Computed values

At the rev-vdW-DF2//r2SCAN+rVV10 level, the reaction O-H* + RuCp2 → O-Ru(C5H5)* + CpH (RuCp2 = bis(cyclopentadienyl)ruthenium) on low-cristobalite SiO<sub>2</sub>(101) carrying 4.9 single (non-geminal) silanols per nm² (1.63 nm² cell) (remark: r2SCAN+rVV10 missed its lab check on barriers) shows an activation barrier from the adsorbed state of 1.71 eV and a transition-state energy relative to the separated reactants of 1.01 eV. According to transition-state theory on optB88-vdW//r2SCAN+rVV10, the reaction MoCl5 → MoCl4* + Cl* at a full inhibitor layer of (dimethylamino)trimethylsilane (bound by SiMe3(NMe2) → SiC3H9* + C2H6N*; 1.1 per nm²) on ruthenium (0001) surface with an ordered (2×2) oxygen adlayer in hcp hollows at 1/4 monolayer coverage (1.76 nm² cell, gas at 10 Pa) (remark: not checked against measurements; the inhibitors move aside, over an unknown barrier; with estimated vibrations) has an Arrhenius activation energy E<sub>a</sub> with the adsorbed state as initial state, T = 400 °C of 0.46 eV, a log10 k<sub>fwd</sub> (k<sub>fwd</sub> in s⁻¹, adsorbed reactant) at 400 °C of 9.7, a log10 of the rate constant of the reverse reaction in s⁻¹ at 400 °C of 6.9 and a log₁₀ of the forward reaction rate per surface site (s⁻¹) at 400 °C, back reaction ignored of 4.1. According to rev-vdW-DF2//r2SCAN+rVV10, tetrakis(ethylmethylamido)hafnium adsorbed on a full inhibitor layer of ethanol (bound by EtOH + OH* → C2H5O* + H2O; 5.9 per nm²) on a-HfO<sub>2</sub> with an OH site density of 6.7 sites/nm² (1.19 nm² cell) (remark: not checked against measurements; crowded by its periodic images; one patch of a glass that a learned potential made) has a molecular E<sub>ads</sub>, negative for exothermic adsorption of -0.84 eV. According to rev-vdW-DF2//r2SCAN+rVV10, TiI4 adsorbed on a full inhibitor layer of butanethiol (bound by BuSH → C4H9S* + ½ H2; 6.1 per nm²) on bare (111) face of copper (1.48 nm² cell) (remark: not checked against measurements) has a molecular E<sub>ads</sub>, negative for exothermic adsorption of -0.56 eV.